{"formula": "aqueous-phase [Cr(C3H2O4)(H2O)4]+", "case": "octahedral, quartet, ligand bound by 2 carboxyl O; ligand, in any protonation state: malonate", "xc": "B3LYP-D4/C-PCM with no outer waters", "Cr–O(carboxyl) bond length [angstrom]": 1.910, "d_min(Cr–OH2) [angstrom]": 2.022, "maximum Cr–O(water) bond length [angstrom]": 2.054}